Simulation summary

Pd$_5$AuGa$_6$ in Cmmm | r²SCAN | width of hyperbolic range: 0.00 eV | mean interband ε2 from 800 to 2500 nm: 24
Zr$_3$Ni$_3$Sb$_4$ in I-43d | r²SCAN | electrons per atom (filled shells, Sb 5p): 3.7 | band centre from the valence band top (filled shells, Sb 5p): -3.43 eV
Rh$_3$InSnS$_2$ in R-3m | r²SCAN | colour CIELAB (L*): 74 | colour CIELAB (a*): 7 | colour CIELAB (b*): 7 | colour CIELAB (C*): 10
K$_2$TcBr$_4$Cl$_2$ in C2/m | r2SCAN+rVV10 | Neel temperature: 7.5 K | mean field temperature: 25 K | Curie Weiss temperature: -65 K | magnon bandwidth: 7.7 meV | fastest magnon speed: 6.1 km/s
Cu$_3$Ta$_8$S$_{24}$ in Pm | r²SCAN | plasma frequency: 1.91 eV | rms Fermi velocity: 4.57 ×10⁵ m/s | resistivity times mean free path: 65.4 ×10⁻¹⁶ Ω m² | lowest plasma frequency: 0.02 eV | highest plasma frequency: 3.27 eV | resistivity times mean free path along best axis: 22.4 ×10⁻¹⁶ Ω m²
Fe$_4$OF$_7$ in Cm | r2SCAN+U | energy above hull: 32 meV/atom | density: 4.28 g/cm³
Fe$_3$RhIr$_3$ in P6$_3$/m | r²SCAN | mean Bader basin volume (Fe): 10.0 Å³ | mean Bader basin volume (Rh): 15.6 Å³ | mean Bader basin volume (Ir): 16.1 Å³
Sc in Fm-3m | r²SCAN | magnetisation: 0.42 T | spin polarisation at Fermi level: 42 %
Zr$_3$RhAl$_3$Si$_2$ in P-62m | r²SCAN | mean Bader basin volume (Zr): 14.8 Å³ | mean Bader basin volume (Rh): 29.8 Å³ | mean Bader basin volume (Al): 8.6 Å³ | mean Bader basin volume (Si): 25.7 Å³
Ba6Bi3As in P21/c | r2SCAN+rVV10 | hole mass (at 3° from [10−1]): 2.9 m_e | hole mass (along b): 2.9 m_e | hole mass (at 23° from the normal to the bc plane): 4.1 m_e
LaCu$_2$GaP in I4mm | r²SCAN | electrons per atom (filled shells, La 5d): 2.3 | band centre from the Fermi level (filled shells, La 5d): -2.95 eV | electrons per atom (filled shells, La 4f): 0.2 | band centre from the Fermi level (filled shells, La 4f): -2.21 eV | electrons per atom (filled shells, Cu 3d): 9.7 | band centre from the Fermi level (filled shells, Cu 3d): -3.47 eV
Na$_2$OsCl$_6$ in R-3 | HSE | theoretical least direct gap: 1.66 eV
cobalt niobate in Pbcn | r2SCAN+U | electron mass (along a): 2.4 m_e | electron mass (along c): 3.5 m_e | electron mass (along b): 3.6 m_e
ZrPt$_5$P in P4/mmm | r²SCAN | mean Bader charge (Zr): 1.99 e | mean Bader charge (Pt): -0.45 e | mean Bader charge (P): 0.25 e
MoRhPt in I4mm | r²SCAN | mean Bader basin volume (Mo): 12.6 Å³ | mean Bader basin volume (Rh): 14.8 Å³ | mean Bader basin volume (Pt): 16.8 Å³
Ti6C4Sb in Cmcm | r²SCAN | states at the Fermi level: 0.28 per eV per atom
SrNiIrB2 in I-4m2 | r²SCAN | plasma frequency: 3.78 eV | rms Fermi velocity: 4.92 ×10⁵ m/s | resistivity times mean free path: 17.9 ×10⁻¹⁶ Ω m² | lowest plasma frequency: 3.47 eV | highest plasma frequency: 4.33 eV | resistivity times mean free path along best axis: 13.1 ×10⁻¹⁶ Ω m²
ZrNi$_4$As$_2$ in P4$_2$/mnm | r²SCAN | plasma frequency: 3.20 eV | rms Fermi velocity: 2.66 ×10⁵ m/s | resistivity times mean free path: 14.0 ×10⁻¹⁶ Ω m² | lowest plasma frequency: 2.92 eV | highest plasma frequency: 3.70 eV | resistivity times mean free path along best axis: 10.3 ×10⁻¹⁶ Ω m²
C14H12CuN4O4 in P21/c | r2SCAN+rVV10 | distance to the next valence band of its spin: 0.00 eV | distance to the valence top of the other spin: 0.62 eV
AcZnPa2N5 in I4/mcm | r2SCAN shifted to the HSE06 gap | refractive index at 589 nm (across c): 3.56 | refractive index at 589 nm (along c): 3.28
Sr$_2$Pt in Fm-3m | r²SCAN | electrons per atom (filled shells, Pt 5d): 9.6 | band centre from the Fermi level (filled shells, Pt 5d): -2.93 eV
CaMg$_{15}$ in P-6m2 | r²SCAN | field gradient Vzz (Ca): 0.77 ×10²¹ V/m² | field gradient's asymmetry (Ca): 0.00 | quadrupole coupling size (Ca): 0.760 MHz | highest NQR line (Ca): 0.163 MHz
LaRhPdAl2 in P4/nmm | r²SCAN | unscreened plasma energy of free electrons: 3.89 eV | least unscreened plasma energy over polarisations: 3.02 eV | lowest plasmon: 13.33 eV | plasmonic quality −ε1/ε2 at 633 nm: 0.23 | sunlight absorbed by an opaque piece: 38 % | daylight through a 10 nm film: 31 %
V$_2$CAs MAX phase | r²SCAN | colour CIELAB (L*): 78 | colour CIELAB (a*): -1 | colour CIELAB (b*): 15 | colour CIELAB (C*): 15